{"formula": "W deposition via WBr5(g) + 5/3 Al(CH3)3(g) → W(s) + 5/3 AlBr3(g) + 5/2 C2H6(g)", "xc": "ωB97M-V with measured sublimation enthalpies", "remark": "this method missed its lab check", "reaction enthalpy at 298 K [eV]": -6.44}
{"formula": "reaction Ru(Me-amd)2(CO)2(g) + Al(CH3CH(CH2)CH3)3(g) → RuAl(s) + 3 CH3C(CH2)CH3(g) + 4/3 CH3CCH(g) + 4 HCN(g) + 2 CO(g) + 35/6 H2(g)", "case": "Me-amd: N,N'-dimethylacetamidinate", "xc": "CCSD(T) with measured sublimation enthalpies and rev-vdW-DF2's formation energy of the solid", "reaction enthalpy at 298 K [eV]": 9.08}